Calculated properties

1. trigonal ordered Sn₀.₂₅Si₀.₂₅Ge₀.₅ (space group P3m1), As on the Ge site (As_Ge) (site 2 of 8), 1/24 substitution: PBEsol substitution energy E_sub 0.24 eV
2. tetragonal Mg₄YPt₂ (space group P4₂/mnm), (001) face, 6.7 Å slab: PBEsol calculated band gap 0.00 eV
3. Ba4Zn2In (space group R-3m), (10-11) surface, 9.8 Å film: PBEsol+D3(BJ) (remark: doubtful: it includes the strain energy of another functional's geometry) E_surf 0.49 J m⁻²
4. tetragonal Ba₄Mg₃ (space group I4/mmm), (101) face, 4.2 Å slab: PBEsol work function φ 2.47 eV
5. cubic Ti₃AuC (space group Pm-3m): r2SCAN+rVV10 electronic density of states near the Fermi level (within about 0.4 eV) 0.578 states/eV per atom
6. monoclinic Nb₂O₃ (space group C2/c): SevenNet-l3i5 (machine-learned potential) formation energy per atom -2.18 eV atom⁻¹
7. Ta₆Mo, thin (10-11)-oriented layer, roughly 8 Å in thickness, a {653} face of the cubic parent, outermost tantalum substituted with hafnium: HSE06 calculated band gap 0.00 eV
8. tetragonal Ta₈Rh (space group I4/mmm), (100) face, 9.7 Å slab: LDA work function φ 3.62 eV
9. ScRu2Ga2 (space group P4/mbm), Sn substituting for Ga, 1 in 12: PBEsol substitution energy E_sub 0.84 eV
10. orthorhombic SrMgCl₄ (space group Cmmm): HSE06 atomic volume 27.5 Å^3/atom
11. La3SbO3 (space group C2/m): HSE06 calculated maximum bandgap in the neighbourhood of the Fermi energy 1.318 eV, calculated E_gap (HOMO-LUMO) 1.318 eV
12. tetragonal Fe₄CoGa (space group P4/mmm): r²SCAN atomic volume 11.9 Å^3/atom
13. tetragonal HfCu₄Zn₄ (space group I4/mmm): PET-OMat-S (machine-learned potential) (remark: doubtful: it relaxed to a cell whose proportions differ from the given one's by over 8%) formation energy per atom -0.08 eV atom⁻¹
14. tetragonal ScGeO (space group P4/nmm), (100) face, 9.2 Å slab: r²SCAN mean nearest-neighbor separation 2.201 Å, slab thickness d between the centres of the outermost atoms 7.470 Å, closest atom–atom distance 1.992 Å
15. rhombohedral Ti₅Al₂CN₂ (space group R-3m), Pb on the Ti site (Pb_Ti) (next to 6 N), 1/20 substitution: PBEsol substitution energy E_sub 9.85 eV
16. nine-layer rhombohedral BaRuO₃, Na on the Ba site (Na_Ba) (site 2 of 2), 1/6 substitution: vdW-DF2 (remark: doubtful: it includes the strain energy of another functional's geometry) substitution energy E_sub 3.47 eV